Simulation summary

DFT-r2SCAN predicts that an O atom (bonded to 3 Zn; 2.81 Å from the defect) at an O vacancy with one H 3.9 Å away (charge -1; as H on metal; the missing O was bonded to 1 Ga and 3 Zn; the metals nearest to the vacant site are Zn at 1.5 Å, Zn at 1.6 Å, Zn at 1.8 Å, Zn at 2.0 Å and Zn at 3.3 Å) in amorphous Ga-Zn-O with Ga:Zn = 1:2 (remark: not checked against measurements; a learned potential made the glass; metals trap two of the electrons, and in HSE06 such forms are almost never as stable as charge +1; without the cell's charged background, about 0.2 eV higher per unit of positive charge; with the core hole its sign may differ) has an initial-state O 1s binding-energy shift (relative to its element's mean in the defect-free film) of -0.45 eV and an initial-state O 1s binding-energy shift (relative to the same atom without the defect) of 0.08 eV.
LAK on r2SCAN geometries gives an In atom (bonded to 6 O; 3.97 Å from the defect) at interstitial H (charge -1; as a hydroxyl; nearest metals Ga at 2.4 Å, In at 2.7 Å, Ga at 3.0 Å, Ga at 3.3 Å and Ga at 3.4 Å) in In-Ga-Zn oxide (amorphous, 1:4:1 metal atomic ratio) (remark: such values missed their lab check, which had only other elements; a learned potential made the glass; metals trap two of the electrons, and in HSE06 such forms are almost never as stable as charge +1; includes a lasting rearrangement of the glass) a quadrupole coupling C_Q of ¹¹⁵In of -145 MHz.
r2SCAN+rVV10 predicts that the etch step (*N)2(*NH)Si(CH3) + H2O(g) → (*N)2(*NH)Si(OH) + CH4(g) (H2O replacing CH3) on β-Si3N4(0001) with 6.0 NH2 and 6.0 NH per nm² (1.50 nm² cell) has a change in the cell's outward dipole (after the step, with any gaseous product gone, from the surface before the step) of -0.15 e Å.
DFT-PBEsol predicts that the band of the scissor of GeH2 bonded to two Ge (one mode per cell) at the reacting site after the step Ge2H6(g) → Ge2H5* + H* (at the two atoms of one dimer (bare Si and bare Ge)) on otherwise H-covered Si(001)-2×1 (2.4 nm² cell) (remark: not checked against measurements; the product may have lower forms) has an infrared intensity (per cell, field normal to the surface) of 23 km/mol.